Calculated properties

With rev-vdW-DF2, we obtain for Ni in place of one Ti atom 4.5 Å below the Si-terminated C49-TiSi2(021) surface (axes a < c < b, Ni relaxes off the site) (remark: this method missed its lab check on pure metals; the real surface would probably be partly covered by its own adatoms) a substitution energy (Ni taken from ferromagnetic solid Ni, Ti returned to solid Ti) of 2.47 eV.
With rev-vdW-DF2, we obtain for a ferromagnetic Ni(111) slab with one Pd-for-Ni substitution 4.0 Å below the surface (remark: this method missed its lab check on pure metals) a substitution energy (Pd taken from solid Pd, Ni returned to ferromagnetic solid Ni) of 0.27 eV.
With r2SCAN+rVV10 on rescaled rev-vdW-DF2 geometries, we obtain for Mg in place of one Si atom 0.6 Å below the Si-terminated hexagonal MoSi2(10-11) surface (remark: the same calculation in rev-vdW-DF2 missed its lab check on pure metals) a substitution energy (Mg taken from solid Mg, Si returned to solid Si) of -0.02 eV and a segregation energy (from the like site 4.5 Å deep, negative if this site is favored) of -1.38 eV.
Calculations on Ir-doped stepped Ru(10-15) (one dopant atom on the Ru site 3.9 Å below the surface) with RPBE on rescaled rev-vdW-DF2 geometries (remark: the same calculation in rev-vdW-DF2 missed its lab check on pure metals) yield a substitution energy (Ir taken from solid Ir, Ru returned to solid Ru) of -0.21 eV.
Calculations on Ir in place of one Co atom 4.3 Å below the Co/Si-terminated CoSi(100) surface with r2SCAN+rVV10 on rescaled rev-vdW-DF2 geometries (remark: the same calculation in rev-vdW-DF2 missed its lab check on pure metals; the slab may have a lower magnetic state; the clean slab may be magnetic) yield a substitution energy (Ir taken from solid Ir, Co returned to ferromagnetic solid Co) of 0.13 eV.
With r2SCAN+rVV10 on rescaled rev-vdW-DF2 geometries, we obtain for Ir in place of one Mo atom 4.6 Å below the Mo(100) surface (remark: the same calculation in rev-vdW-DF2 missed its lab check on pure metals) a substitution energy (Ir taken from solid Ir, Mo returned to solid Mo) of 0.04 eV.
Calculations on H substituted for one N atom 4.8 Å below the N-terminated ε-TaN(10-11) surface with RPBE on rescaled rev-vdW-DF2 geometries (remark: the same calculation in rev-vdW-DF2 missed its lab check on pure metals) yield a substitution energy (H taken from gaseous ½ H2, N returned to gaseous NH3 minus 3/2 H2) of 2.45 eV.
With PBEsol on r2SCAN geometries, we obtain for In_Ta in a-Ta₅₀N₃₂O₁₈ (avg. over sites) (remark: not checked against measurements; a learned potential made the glass) a substitution energy (against bulk In and bulk Ta) of 2.45 eV.